r2SCAN+rVV10 gives cubic Au(111) on a hexagonal BaAgSb(0001) substrate (remark: this method failed a lab check: work of separation) a work of separation of 0.925 J/m². r2SCAN+rVV10 with HSE06 band edges predicts that a tetragonal Ba2OTe(001)/tetragonal PrSF(001) stack (remark: 4f levels left out) has a valence offset (film less substrate) of 2.01 eV and a conduction offset (film less substrate) of 2.35 eV.